Simulation summary

formula  functional  remark  result
one Mo atom adsorbed on 2% biaxially tensile-strained free-standing pristine monolayer 1H-WSe2  HSE06+rVV10 on r²SCAN+rVV10 geometries  not checked against measurements; the top is a crossing of two electronic states; a trap on the path costs more to leave; assumes that the spin changes freely  barrier to cross the sheet from its landing position 0.82 eV
isolated Fe atom on substrate-free 1T-ZrS2 single layer with a cross-layer S vacancy pair on nearest-neighbour top and bottom sites  r²SCAN+rVV10  not checked against measurements; the empty opening is metastable; assumes that the spin changes freely  barrier to cross the sheet from its landing position 1.54 eV
single Mo adatom on free-standing graphene containing a reconstructed V2(555-777) divacancy  rev-vdW-DF2 on r²SCAN+rVV10 geometries  not checked against measurements; the saddle is unconfirmed  barrier to cross the sheet from its landing position 3.11 eV
one phosphorus atom on defect-free free-standing single-layer hexagonal BN  rev-vdW-DF2 on r²SCAN+rVV10 geometries  r2SCAN+rVV10 missed the one such barrier measured; bonds of the sheet break open; the guest pulls one of the sheet's atoms from its place; the atom probably desorbs more easily than it passes; assumes that the spin changes freely; partly strain, at r2SCAN+rVV10's lattice constant  Ea for sheet penetration from the landing site 5.64 eV
one Fe atom on defect-free freestanding single-layer 1H-MoTe2  RPBE on r²SCAN+rVV10 geometries  not checked against measurements; a trap on the path costs more to leave; assumes that the spin changes freely  barrier to cross the sheet from its landing position 0.80 eV
one Pd adatom on unsupported graphene with one missing C atom, under 4% biaxial tension  HSE06+rVV10 on r²SCAN+rVV10 geometries  not checked against measurements; the saddle is unconfirmed; leaving the opening costs more  barrier to cross the sheet from its landing position 1.82 eV
single Na atom on free-standing ML 1H-WSe2 with an in-plane Se divacancy, both vacancies in the top face at adjacent sites  RPBE on r²SCAN+rVV10 geometries  not checked against measurements  through-layer migration barrier for an atom landing on the upper face, relative to its landing site 6.03 eV; activation energy for passing through the sheet from below, starting from the landing site 5.48 eV
one Li atom on free-standing monolayer GaSe with one Se vacancy in the upper face  rev-vdW-DF2 on r²SCAN+rVV10 geometries  not checked against measurements  through-layer migration barrier for an atom landing on the upper face, relative to its landing site 0.93 eV; activation energy for passing through the sheet from below, starting from the landing site 1.09 eV